Computed values

When the band of the Hf-O stretch of O bonded to C and Hf (mixed with the O-C stretch of CH3 bonded to O; 2 modes per cell) at the reacting site before the step O-Hf(OMe)3* → O-HfH(OMe)2* + H2C=O (earlier: Hf(OMe)4 monomer binds at O-H and loses OMe as MeOH) on OH-terminated α-cristobalite SiO2(101) with 4.9 single Si-OH groups per nm² (cell covering 1.6 square nanometres) is calculated with r²SCAN+rVV10, the mean length of the stretching bonds is 1.953 Å and the Cartesian force constant between the bond's two atoms (along the bond) is 20.1 eV/Å².
We ran PBEsol on the band of the symmetric Ru-N stretch of N bonded to two C and two Ru (mixed with the motion of the slab's own bonds; one mode per cell) at the reacting site before the step NMe2* → NMe* + CH3* (earlier: NMe2 is adsorbed alone) on pristine Ru(0001) slab (cell covering 1.0 square nanometres) and found that its mean length of the stretching bonds is 2.118 Å.
When the band of the C-H stretch of CH3 bonded to two Rh (the higher in wavenumber of 2 such; one mode per cell) at the reacting site after the step OMe* → O* + CH3* (earlier: OMe is adsorbed alone) on bare Rh(111) (1.0 nm² cell) is calculated with PBEsol (remark: the product may have lower forms), the mean length of the stretching bonds is 1.106 Å.
We ran PBEsol on the band of the antisymmetric C-H stretch of CH3 bonded to Mo and Si (2 modes per cell) at the reacting site before the step Cl* + SiMe3* → SiMe3Cl (earlier: SiMe3Cl dissociates at its bond to Cl) on pristine Mo(110) slab (cell covering 1.1 square nanometres) and found that its mean length of the stretching bonds is 1.103 Å.
When the band of the symmetric Ir-O stretch of O bonded to C and Ir (mixed with the C-C stretch of CH3 bonded to C; one mode per cell) at the reacting site after the step Si-H* + Ir(acac)3 → Si-Ir(acac)2* + Hacac on H-saturated Si(100)-2×1 (two H per dimer, one on each Si) (cell covering 1.2 square nanometres) is calculated with PBEsol (remark: the product may have lower forms), the mean length of the stretching bonds is 1.995 Å.
We ran rev-vdW-DF2 on the band of the O-H stretch of OH bonded to Ga and In (one mode per cell) at the reacting site before the step O-SiH2(NEt2)* + H2O → O-SiH2(OH)* + HNEt2 (earlier: SiH2(NEt2)2 binds at O-H and loses NEt2 as HNEt2) on a-InGaZnO4 surface at a coverage of 6.9 OH/nm² (cell covering 1.2 square nanometres) (remark: one small patch, and a learned potential made the glass) and found that its mean length of the stretching bonds is 0.973 Å.
We ran rev-vdW-DF2 on the band of the symmetric N-C stretch of CH3 bonded to N (one mode per cell) at the reacting site after the step N-H* + Mo(NtBu)2(NMe2)2 → N-Mo(NtBu)2(NMe2)* + HNMe2 on β-Si3N4(0001) functionalized with NH2 at 6.0/nm² and NH at 6.0/nm² (cell covering 1.5 square nanometres) (remark: the product may have lower forms) and found that its mean length of the stretching bonds is 1.454 Å.
When the band of the symmetric C-H stretch of CH3 bonded to Si (3 modes per cell) at the reacting site after the step O-H* + SiMe3(NMe2) → O-SiMe3* + HNMe2 on hydroxylated (001) face of monoclinic-phase ZrO2 with bridge-bonded OH at an areal density of 7.5 nm⁻² (cell covering 1.1 square nanometres) is calculated with PBEsol (remark: the product may have lower forms), the mean length of the stretching bonds is 1.104 Å.